DFT results

unsupported 6-cation-layer ZrO₂ (100) slab cleaved from the antipolar Pbca phase, indexed on a 10.1 × 5.3 × 5.1 Å cell, bare | one-shot HSE06 on r2SCAN+rVV10 orbitals and geometries (remark: not checked against measurements) | surface formation energy (mean of both faces): 1.75 J/m2 | energy with respect to the bulk monoclinic (P21/c) phase: 543.1 meV per cation | total energy of the corresponding bulk phase relative to the bulk m-phase (P21/c): 54.5 meV per cation
(112̄0) slab in vacuum with 10 cation layers cleaved from bulk wurtzite ZnO (space group P6_3mc), with 1 × (O replaced by NH) on each face per 29 Å² cell | r2SCAN+rVV10 (remark: not checked against measurements) | surface formation energy (mean of both faces, relative to the crystal and free NH3 and H2O at 0 K): 1.54 J/m2 | energy relative to the bulk wurtzite (P63mc) phase and free NH3 and H2O at 0 K: 279.4 meV per cation | reaction energy relative to the bare film per O replaced by NH, with NH₃ consumed and H₂O released (negative if favorable): 0.343 eV
ScSi [Cmcm], (111) surface, outer planes as cut: Sc/Si/Si/Sc at depths of 0.0/0.1/1.9/2.0 Å, axes: 4.0 × 9.9 × 3.7 Å | r2SCAN+rVV10//rev-vdW-DF2 (remark: not checked against measurements) | surface formation energy: 2.12 J/m2
slab model of the orthorhombic Pca21 HfO₂ (111) surface (free-standing, 6 cation layers), polar axis c, 1×2 cell, with 2 × (OH⁻ added on the positive face and H⁺ added on the negative face) per 90 Å² cell | r2SCAN+rVV10 (remark: not checked against measurements) | surface formation energy (mean of both faces, relative to the crystal and free H2O at 0 K): 1.28 J/m2 | energy with respect to the bulk monoclinic (P21/c) phase and isolated H₂O at 0 K: 343.9 meV per cation | total energy of the corresponding bulk phase relative to the bulk m-phase (P21/c): 44.8 meV per cation | formation energy per pair of surface charges from the clean film and H₂O (negative when energetically favoured): -2.931 eV